According to r2SCAN meta-GGA, orthorhombic VPbBaO4 (space group Cmcm, No. 63) (remark: doubtful: the cell and its end members may not have kept one structure) has an energy of mixing from Ba2VO4 and Pb2VO4 in the I4/mmm structure of 3.923 meV/atom.